* Pt6AuZn5(001) surface (Immm): r2SCAN surface energy per unit area 1.67 J/m2
* AgZnGaS3(105) surface (I-42d): r2SCAN surface energy per unit area 0.49 J/m2
* Cs2PtC2(11-20) surface (P-3m1): r2SCAN surface energy per unit area 0.33 J/m2
* rutile GeO2(100) surface: r²SCAN+rVV10 surface energy per unit area 1.47 J/m2
* Li2NiGa(111) surface (F-43m), spin polarization neglected: r2SCAN surface energy per unit area 0.80 J/m2
* Cu2MgSiTeS3(001) surface (Cm): r2SCAN surface energy per unit area 0.36 J/m2
* Sr3CaIrO6(12-32) surface (R-3c): r2SCAN surface energy per unit area 1.23 J/m2
* D022 NbAl3 (I4/mmm), (110) surface: r²SCAN+rVV10 surface energy per unit area 2.26 J/m2
* A15 Mo3Ge(211) surface: r2SCAN surface energy per unit area 2.55 J/m2
* TiTe5(010) surface (Cmcm): r²SCAN+rVV10 surface energy per unit area 0.15 J/m2
* RuNbO4(130) surface (Cmmm): r2SCAN surface energy per unit area 1.14 J/m2
* ScHfRh2(331) surface (Fm-3m): r2SCAN surface energy per unit area 1.73 J/m2
* Ga(IO3)3 (P63), (11-20) surface: r2SCAN (remark: perhaps lowered by a distortion) surface energy per unit area 0.49 J/m2
* HfRuGa(11-20) surface (P-62m): PBEsol surface energy per unit area 2.41 J/m2
* Dy(20-23) surface (P63/mmc): r²SCAN+rVV10 surface energy per unit area 1.27 J/m2
* BaAs2 (Pc), (011) surface: r²SCAN+rVV10 (remark: may be polar) surface energy per unit area 0.65 J/m2
* Y2MgZn3 (P-3m1), (10-13) surface: r2SCAN surface energy per unit area 1.22 J/m2
* HfZrO4(001) surface (P21/c): r2SCAN surface energy per unit area 1.54 J/m2
* zircon-type SmVO4(100) surface: r2SCAN surface energy per unit area 0.62 J/m2
* scheelite-type YVO4 (I41/a), (112) surface: r²SCAN+rVV10 surface energy per unit area 1.23 J/m2
* SrRh2Ga3(110) surface (Cmcm): r2SCAN surface energy per unit area 1.13 J/m2
* CaNbO4(001) surface (P-1): r2SCAN surface energy per unit area 0.95 J/m2
* wurtzite-derived CdGeN2(010) surface: r2SCAN surface energy per unit area 1.62 J/m2
* CaGa10O16(0001) surface (R3m): r2SCAN surface energy per unit area 0.90 J/m2